tetragonal AlFe4NbTa2 [P4/mmm]
functional: DFT-r2SCAN
bulk modulus B0: 177 GPa

TcTe2O6 [P-421m]
functional: DFT-r2SCAN
bulk modulus B0: 65 GPa

SrCa2Cr2O7 [Cmcm]
functional: r2SCAN+U
bulk modulus B0: 164 GPa

orthorhombic InPtRhSb [Pmn21]
functional: r2SCAN+rVV10
bulk modulus B0: 117 GPa

LiBr [P63/mmc]
functional: r2SCAN+rVV10
bulk modulus B0: 30 GPa
measured: LiBr (rocksalt, Fm-3m): bulk modulus 23.8 GPa (293 K)